DFT results

An O atom (neighbours Ga at 1.87 Å (which has 4 O), Zn at 2.02 Å (4 O), In at 2.24 Å (6 O), In at 2.50 Å (5 O); 3.08 Å from the defect) at interstitial H (charge -1; as H on metal; nearest metals Zn at 1.8 Å, In at 1.9 Å, Ga at 2.6 Å, Zn at 2.7 Å and Ga at 3.4 Å) in InGaZnO4 (amorphous, low density, 5.53 g/cm³) was studied in LAK ΔSCF on r2SCAN geometries (remark: not checked against measurements; a learned potential made the glass; usually not the lowest form at this charge; without the cell's charged background, about 0.2 eV higher per unit of positive charge), where its O 1s XPS binding energy shift vs. the mean over O atoms in the defect-free film equals 0.03 eV.